{"compound": "freestanding (100)-oriented tetragonal ZrO2 (P42/nmc) thin film with a thickness of 8 cation layers", "system": "1 adsorbed H2O per face per 37 Å² surface unit cell, indices based on a 3.6 × 3.6 × 5.2 Å unit cell", "method": "r²SCAN on r²SCAN+rVV10 geometries", "remark": "not checked against measurements", "energy of the parent bulk crystal relative to the bulk monoclinic (P21/c) phase [meV per cation]": 79.8}